DFT results

- monoclinic hafnium oxide, Lu_Hf defect, charge +1, spin 1, about C1 symmetry, nucleus: Hf with 7 O at 2.04 to 2.23 Å, 2.14 Å from the atom with the most spin: DFT-HSE06 (remark: a lower, rearranged state exists; the isotropic part lacks core polarization) principal ¹⁷⁷Hf hyperfine value (smallest in size) -8.92 MHz, principal ¹⁷⁷Hf hyperfine value (middle in size) -9.50 MHz, principal ¹⁷⁷Hf hyperfine value (largest in size) -10.4 MHz
- an O vacancy near the interface of SiO2 on Ge(001), 0.5 Å into the amorphous SiO2 from interface 1, total charge 0, reaction: Si-Ge + H2 → Si-H + H-Ge: DFT-HSE06 (remark: one path at one site in one model; an end point may not be fully relaxed; may include a change elsewhere in the stack; not checked against measurements) energy of the final state relative to the neutral site alone and H2 in the gas 0.25 eV